r2SCAN ΔSCF on r2SCAN+rVV10 geometries run on Si(100)-(2×1), with one OH and one H on each dimer, and every OH on the same side of the row, O atom (in a molecule with no bond to the surface; bonded to H and C; donating an H bond to O) of intact adsorbed HCOOH, coverage 0.85 per nm² (remark: not checked against measurements; at best metastable, as a reacted form is lower; less sure, as electrons probably drifted into a level that the hole pulls down) finished: core-level O 1s binding-energy shift (relative to O bonded to H and C in gaseous HCOOH) = -2.42 eV, final-state (screening) part of the O 1s shift (relative to O bonded to H and C in gaseous HCOOH) = -1.97 eV